1. Cr₄AgHgSe₈ in F-43m, parallel spin configuration: hybrid DFT (HSE06) calculated band gap 0.0 eV